DFT results

cleavage of the Si–O bond in the Hf silicate model cluster SiF3-OHf(OH)3 by aqueous HF, 3 further explicit waters, etchant at 1 mol/L, associative path; ωB97M-V/SMD//B3LYP-D4 (remark: this method missed its lab check; the metal has fewer neighbors than in many solids, so may react far more easily than its film; the metal may hold too few waters; forms with a further bridge, which can be much lower, were left out); gas-phase electronic part of the Gibbs energy barrier at 25 °C -6.6 kJ/mol; continuum solvation part of the Gibbs energy barrier at 25 °C 57.3 kJ/mol; zero-point part of the Gibbs energy barrier at 25 °C -9.2 kJ/mol; thermal enthalpy part of the Gibbs energy barrier at 25 °C -3.7 kJ/mol; entropic (-TΔS) part of the Gibbs energy barrier at 25 °C 5.6 kJ/mol
t-hafnium oxide, Li_Hf; DD-RSH-CAM (remark: a further charge may be stable); highest stable charge 2 e; lowest stable charge -3 e
palladium monosilicide (PdSi) in Pnma, isolated 0.17 nm thick (010) slab, 1 atomic layer; PBEsol on rescaled r2SCAN geometries (remark: not checked against measurements; as cut, the layer is separate chains rather than a bonded sheet; partly reconstructed from the ideal cut); excess energy over the bulk crystal (0 K) 1.877 eV/atom; excess energy per nominal surface area (0 K) 1.77 J/m²
indium gallium oxide (amorphous, 1 In per 1 Ga), O atom (bonded to 3 Ga; 3.08 Å from the defect) at an O vacancy holding one H (charge -1; as H on metal; the missing O was bonded to 3 In and 1 Ga; nearest metals Ga at 1.5 Å, In at 2.4 Å, In at 2.4 Å, In at 2.5 Å and Ga at 3.6 Å); DFT-r2SCAN (remark: not checked against measurements; a learned potential made the glass; it may ionize in a larger cell; metals trap two of the electrons, and in HSE06 such forms are almost never as stable as charge +1; without the cell's charged background, about 0.2 eV higher per unit of positive charge; with the core hole its sign may differ); initial-state O 1s binding-energy shift (relative to its element's mean in the defect-free film) 0.78 eV; initial-state O 1s binding-energy shift (relative to the same atom without the defect) -0.31 eV